## amorphous InGaZnO4, Zn atom (bonded to 4 O; 2.49 Å from the defect) at an O vacancy (charge +2; the missing O was bonded to 2 Ga and 1 Zn; nearest metals Ga at 1.6 Å, Zn at 1.9 Å, Zn at 2.5 Å, Ga at 2.8 Å and Zn at 3.1 Å)
HSE06 on r2SCAN geometries results
remark: such values missed their lab check; a learned potential made the glass; includes a lasting rearrangement of the glass
C_Q(⁶⁷Zn): 18.1 MHz